KRbAsH [Cm, #8] / r²SCAN+rVV10 / NN As–H separation: 1.53 angstrom / NN K–H separation: 2.59 angstrom / NN Rb–H separation: 2.78 angstrom
HfTi2Ni2Pd2As4 [Pm] / DFT (r2SCAN) / NN Ni–As separation: 2.35 angstrom / NN Pd–As separation: 2.42 angstrom / NN Ti–As separation: 2.50 angstrom / NN Hf–As separation: 2.70 angstrom
PaIn<sub>3</sub>Pb<sub>2</sub>Se<sub>6</sub> [C2/m, #12] / r²SCAN+rVV10 / NN Pa–Se separation: 2.78 angstrom / NN Pb–Se separation: 3.05 angstrom / NN In–Se separation: 3.11 angstrom
Ni2Pt3Zn4 [C2/m] / DFT (r2SCAN) / NN Pt–Zn separation: 2.55 angstrom / NN Ni–Zn separation: 2.57 angstrom
In<sub>3</sub>O<sub>4</sub> [Fd-3m, #227] / DFT (r2SCAN) / NN In–O separation: 2.19 angstrom
PtTi<sub>2</sub>ScN [I4/mcm, #140] / DFT (r2SCAN) / NN Ti–N separation: 2.09 angstrom / NN Sc–N separation: 2.20 angstrom / NN Ti–Pt separation: 2.67 angstrom
SnAg [P6<sub>3</sub>/mmc, #194] / DFT (r2SCAN) / nearest-neighbour Ag–Ag distance: 2.79 angstrom / NN Ag–Sn separation: 2.89 angstrom
MnNi2Cu [I4/mmm] / DFT (r2SCAN) / NN Mn–Ni separation: 2.50 angstrom / NN Ni–Cu separation: 2.50 angstrom
PaAlMg<sub>2</sub>S<sub>6</sub> [R3, #146] / DFT (r2SCAN) / NN Al–S separation: 2.43 angstrom / NN Mg–S separation: 2.53 angstrom / NN Pa–S separation: 2.63 angstrom
Cu<sub>5</sub>Pt<sub>2</sub>B [Pbam, #55] / DFT (r2SCAN) / NN Pt–B separation: 2.15 angstrom / NN Cu–B separation: 2.49 angstrom / nearest-neighbour Cu–Cu distance: 2.49 angstrom
Ta4CoNi [P4/mcc] / DFT (r2SCAN) / nearest-neighbour Co–Co distance: 2.45 angstrom / nearest-neighbour Ni–Ni distance: 2.45 angstrom / NN Ta–Co separation: 2.59 angstrom
Tb6IrI10 [P-1] / r²SCAN+rVV10 / NN Tb–Ir separation: 2.63 angstrom / NN Tb–I separation: 3.03 angstrom
TiCaAs<sub>2</sub> [R-3m, #166] / DFT (r2SCAN) / NN Ti–As separation: 2.63 angstrom / NN Ca–As separation: 2.93 angstrom
Y3Mg4Cu4 [Immm] / DFT (r2SCAN) / NN Mg–Cu separation: 2.63 angstrom / NN Y–Cu separation: 2.89 angstrom
Ce3SiCl3 [Pm-3m] / r²SCAN+rVV10 / NN Ce–Cl separation: 2.92 angstrom / NN Ce–Si separation: 2.92 angstrom
BiGa<sub>2</sub>La [P4/mmm, #123] / r²SCAN+rVV10 / NN Ga–Bi separation: 3.25 angstrom / NN La–Ga separation: 3.25 angstrom
BiAlPd<sub>2</sub> [P4/mmm, #123] / DFT (r2SCAN) / NN Pd–Al separation: 2.63 angstrom / nearest-neighbour Bi–Bi distance: 3.15 angstrom
Hf<sub>4</sub>C<sub>2</sub>Sb [Cmcm, #63] / DFT (r2SCAN) / NN Hf–C separation: 2.28 angstrom / NN Hf–Sb separation: 2.80 angstrom
IrNaCsCl<sub>6</sub> [P312, #149] / r²SCAN+rVV10 / NN Ir–Cl separation: 2.33 angstrom / NN Na–Cl separation: 2.74 angstrom / NN Cs–Cl separation: 3.41 angstrom
MoZnCsF<sub>6</sub> [Imma, #74] / r²SCAN+U / NN Zn–F separation: 1.96 angstrom / NN Mo–F separation: 2.05 angstrom / NN Cs–F separation: 3.12 angstrom
Zn<sub>2</sub>MgSr [P6<sub>3</sub>/mmc, #194] / DFT (r2SCAN) / NN Mg–Zn separation: 2.70 angstrom / NN Sr–Zn separation: 3.27 angstrom
Mn<sub>4</sub>Cu<sub>3</sub>HoO<sub>12</sub> [Im-3, #204] / r²SCAN+U / NN Mn–O separation: 1.92 angstrom / NN Cu–O separation: 1.95 angstrom / NN Ho–O separation: 2.51 angstrom
GaBeFeV [F-43m, #216] / DFT (r2SCAN) / NN Fe–Ga separation: 2.45 angstrom / NN V–Be separation: 2.45 angstrom / NN V–Fe separation: 2.45 angstrom
RhNb [P4/mmm, #123] / DFT (r2SCAN) / NN Nb–Rh separation: 2.79 angstrom
HgMgRb<sub>2</sub>I<sub>6</sub> [P1, #1] / r²SCAN+rVV10 / NN Mg–I separation: 2.73 angstrom / NN Hg–I separation: 2.77 angstrom / NN Rb–I separation: 3.66 angstrom
La2YSb2 [P4/mbm] / r²SCAN+rVV10 / NN Y–Sb separation: 3.19 angstrom / NN La–Sb separation: 3.21 angstrom
Th<sub>2</sub>AcCs<sub>3</sub>Te<sub>6</sub> [C2/m, #12] / r²SCAN+rVV10 / NN Th–Te separation: 3.18 angstrom / NN Ac–Te separation: 3.32 angstrom / NN Cs–Te separation: 3.70 angstrom
Al<sub>2</sub>Zn<sub>2</sub>Cu<sub>7</sub> [Imm2, #44] / DFT (r2SCAN) / nearest-neighbour Cu–Cu distance: 2.41 angstrom / NN Cu–Al separation: 2.43 angstrom / NN Cu–Zn separation: 2.45 angstrom
TaHfCa<sub>2</sub>P<sub>4</sub> [P2/m, #10] / DFT (r2SCAN) / NN Ta–P separation: 2.57 angstrom / NN Hf–P separation: 2.63 angstrom / NN Ca–P separation: 2.82 angstrom
Pt<sub>4</sub>La<sub>3</sub>P<sub>4</sub> [Immm, #71] / DFT (r2SCAN) / nearest-neighbour P–P distance: 2.35 angstrom / NN Pt–P separation: 2.38 angstrom / NN La–Pt separation: 3.15 angstrom / NN La–P separation: 3.18 angstrom
ThK<sub>2</sub>SeS<sub>2</sub> [C2/m, #12] / r²SCAN+rVV10 / NN Th–S separation: 2.79 angstrom / NN Th–Se separation: 2.95 angstrom / NN K–Se separation: 3.10 angstrom / NN K–S separation: 3.12 angstrom
Ho2Cu2In [P4/mbm] / DFT (r2SCAN) / nearest-neighbour Cu–Cu distance: 2.53 angstrom / NN Ho–Cu separation: 2.86 angstrom / NN Cu–In separation: 2.97 angstrom